{"formula": "transition state for diffusion of H into the Al-terminated θ-CuAl2(001) surface", "case": "1.4 H/nm², most stable subsurface site at depth ≤ 2.15 Å ↔ most stable site at depth 2.15–5 Å", "xc": "rev-vdW-DF2", "wavenumber ν̃ of the lower of two localised H modes across the path in a static lattice [cm-1]": 453, "larger of the two hydrogen normal-mode frequencies transverse to the reaction path with the host immobilized [cm-1]": 1770}
{"formula": "transition state for H diffusion into Mo(111)", "case": "1.9 H/nm², most stable subsurface site at depth ≤ 2.15 Å ↔ most stable site at depth 2.15–4.3 Å", "xc": "rev-vdW-DF2", "wavenumber ν̃ of the lower of two localised H modes across the path in a static lattice [cm-1]": 1272, "larger of the two hydrogen normal-mode frequencies transverse to the reaction path with the host immobilized [cm-1]": 2030}